DFT results

Task: estimate the r2SCAN result for Pd3Pt4Sn (Pmma, orthorhombic).
Answer: plasma frequency ωp 4.19 eV, square root of the mean-square Fermi velocity 3.50 ×10⁵ m/s, electrical resistivity times electron MFP 10.9 ×10⁻¹⁶ Ω m², minimum plasma energy ħω_p 3.60 eV, plasma frequency along the direction where it is highest 4.69 eV and ρλ product along the best axis 8.23 ×10⁻¹⁶ Ω m²

Q: What does r2SCAN+rVV10 give for GaHf4Se8 (R-3m, rhombohedral)?
A: The absorptive part of the interband relative permittivity at 3 eV is 7.3 and the absorptive part of the interband relative permittivity at 5 eV is 6.5.